Calculated properties

| Formula | Symmetry | System | Functional | Remark | Result |
|---|---|---|---|---|---|
| 4H-silicon carbide | - | Pt interstitial defect (Pt_i), lowest formation energy configuration for each q | HSE06 | not checked against measurements | V_rel (q = 0) 21.6 Å^3; rate of change of formation energy with (001) in-plane biaxial tensile strain at charge 0 -693 meV/%; dE_f/dε for uniaxial stress ∥ [100] (ε > 0 in tension, q = 0, min. over orientations) -350 meV/%; highest slope of formation energy vs. tensile strain among defect orientations, uniaxial stress along [100], charge 0 -196 meV/% |
| diamond cubic silicon | Fd-3m | substitutional Ni (Ni_Si), lowest formation energy configuration for each q | DD-r²SCAN | - | relaxation volume ΔV_rel of the +1 charge state, Fermi energy at the valence band edge -6.7 Å^3; relaxation volume (charge state +1, electron reservoir at the CBM) -9.4 Å^3; biaxial strain coefficient of the defect formation energy ((001) plane, tensile positive), lowest value over all orientations, charge state +1, Fermi energy at the valence-band edge 12 meV/%; maximum dE_f/dε over defect orientations for biaxial tensile strain in the (001) plane, q = +1, EF at the VBM 72 meV/%; lowest slope of formation energy vs. tensile strain among defect orientations, uniaxial stress along [110], charge +1, Fermi level at the valence band maximum -40 meV/%; max ∂E_form/∂ε for [110] uniaxial stress, tension positive, maximum taken over orientations, charge state q = +1, εF = VBM 51 meV/% |
| m-hafnia | - | Ag interstitial defect (Ag_i), in the lowest-lying minimum on its diffusion path | HSE06 | a rival form or path lies close; not checked against measurements | relaxation volume ΔV_rel of the +1 charge state, Fermi energy at the valence band edge 11.1 Å^3; relaxation volume (charge state +1, electron reservoir at the CBM) 11.1 Å^3 |
| zinc-blende ZnS | F-43m | S monovacancy (V_S), lowest formation energy configuration for each q | DD-r²SCAN | not checked against measurements | relaxation volume ΔV_rel of the +2 charge state, Fermi energy at the valence band edge 21.0 Å^3; relaxation volume (charge state +2, electron reservoir at the CBM) 40.7 Å^3; slope of defect formation energy vs. (001) biaxial tensile strain, charge state +2, Fermi level at VBM -84 meV/%; strain coefficient of the formation energy for uniaxial stress along [110], tension positive, charge state q = +2, EF = VBM -43 meV/% |